lone Ti adatom on stepped Al(111) at the B step (triangular microfacet) by transition-state theory on PBEsol with r2SCAN+rVV10's prefactor (remark: the same calculation in r2SCAN+rVV10 missed its lab check on barriers; the adatom is metastable, as it's lower once it enters or rearranges the surface; functionals disagree on its spin) -> rate per path of descending the step by a hop (25 °C) 0.83 s⁻¹, rate per path of descending the step by a hop (100 °C) 270 s⁻¹, rate per path of descending the step by a hop (250 °C) 200000 s⁻¹, rate per path of descending the step by a hop (400 °C) 7.9e+06 s⁻¹
SiO2(101) (α-cristobalite, 4.9 single silanols/nm²), band of the umbrella of CH3 bonded to In (2 modes per cell) at the reacting site after the step O-SiMe3* + InMe3 → O-InMe2* + SiMe4 (earlier: SiMe3(NMe2) binds at O-H and loses NMe2 as HNMe2), 1.6 nm² cell by r2SCAN+rVV10 (remark: such values missed their lab check in r2SCAN+rVV10; the product may have lower forms) -> harmonic wavenumber (intensity-weighted mean) 1191 cm-1, harmonic wavenumber with D in place of H 915 cm-1
Hf(CH3O)* + H* ⟶ Hf* + CH3OH* over the Si termination of HfSi(210) (axes b < c < a) by RPBE//rev-vdW-DF2 (remark: the saddle is only one stage's, and another may be higher; the barrier may be too low, as DFT didn't follow the whole path; DFT didn't follow the whole path) -> activation barrier from the separately adsorbed reactants 2.02 eV
sapphire (alumina), Al_{i}, net spin 1 μB at charge +2 and 0 μB at charge +1 by DFT-r2SCAN (remark: one charge is never the lowest (negative U); such values missed their lab check) -> emission width at 0 K (hole capture at charge +1) 0.84 eV
aqueous W–O cleavage intermediate of WO2(OH)-OWO2OH (cluster model for WO3) with HCl as the attacking reagent, 3 further explicit waters, etchant at 1 mol/L, its parts already together, a path on which the metal first binds the new group; at this point: with the bond whole and a new group other than water on the metal by B3LYP-D4/C-PCM -> W-O distance (bond to the leaving group) 1.891 Å, W-Cl distance (new bond) 2.418 Å, angle between the new bond and the bond to the leaving group 153 degrees
α-phase Ga2O3 (space group R-3c) with 3.12% of the Ga atoms replaced by Ge (1.3×10²¹ cm⁻³), periodic array of neutral dopants, at the undoped r2SCAN lattice, no spin-orbit coupling by TASK on r2SCAN geometries (remark: not checked against measurements) -> dopant scattering potential for electrons (rms matrix element times cell volume, between states 0.70 Å⁻¹ apart and 1.31 eV from the band edge) 79 eV Å³
reaction Al(N(CH3)2)(iPr-amd)* → Al(N(CH3)2)* + iPr-amd* on Al-terminated Ni2Al3(10-11), iPr-amd: N,N'-diisopropylacetamidinate by r2SCAN+rVV10//rev-vdW-DF2 (remark: this method puts whole depositions too far uphill) -> reaction energy (each species adsorbed separately) -0.23 eV
tetragonal SrTiO3 (I4/mcm), Al on Ti's site next to interstitial H, charge +1, spin 1/2, about C1 symmetry, nucleus: Sr with 1 H at 2.44 Å and 11 O at 2.54 to 2.87 Å, 2.85 Å from the atom with the most spin by DD-PBE0 on HSE06 geometries (remark: some of the distortion may be the host's own; the isotropic part lacks core polarization) -> isotropic ⁸⁷Sr hyperfine coupling a 4.38 MHz, axial ⁸⁷Sr hyperfine coupling b (A∥ = a + 2b) 0.32 MHz